Calculated properties

r2SCAN+rVV10 run on TiN(100) (clean surface), MoCl5 adsorbed on a full inhibitor layer of benzoic acid (bound by PhCOOH → C7H5O2* + ½ H2; 5.6 per nm²), surface cell area 1.78 nm² (remark: the adsorbed precursor is ionized, so this holds only at about one per cell) finished: shortest distance from the molecule's Cl to an inhibitor's H = 2.60 Å, height of the precursor's Mo above the undisturbed layer's top heavy atom = 3.3 Å, net Bader charge of the adsorbed molecule = -0.84 e
r2SCAN+rVV10 run on bare W(110), MoCl5 adsorbed on a full inhibitor layer of octylphosphonic acid (bound by OctPO3H2 → PC8H18O3* + ½ H2; 5.4 per nm²), 1.48 nm² cell (remark: the adsorbed precursor is ionized, so this holds only at about one per cell) finished: shortest distance from the molecule's Cl to an inhibitor's H = 2.68 Å, height of the precursor's Mo above the undisturbed layer's top heavy atom = 1.4 Å, net Bader charge of the adsorbed molecule = -0.56 e